First-principles data

Ag(001)/PbTiO3(001)/SrRuO3(001) capacitor, listed top to bottom, with SrO-ended SrRuO3 and tetragonal P4mm PbTiO3, in short circuit, 17 cation planes thick, ending in TiO2, cubic perovskite SrRuO3 and fcc Ag strained to fit the film, abrupt single-domain model, polarized away from the top interface, at the interface that the polarization points away from / r²SCAN+rVV10 (remark: not checked against measurements; the top electrode is strained by up to 5.0%) / areal density of O(film)–Ag(electrode) contacts: 13.3 per nm² / closest O(film)···Ag(electrode) contact: 2.26 angstrom / average O–Ag contact length (O in the film, Ag in the electrode): 2.27 angstrom / areal density of Ti(film)–Ag(electrode) contacts: 26.6 per nm² / closest Ti(film)···Ag(electrode) contact: 3.22 angstrom / average Ti–Ag contact length (Ti in the film, Ag in the electrode): 3.22 angstrom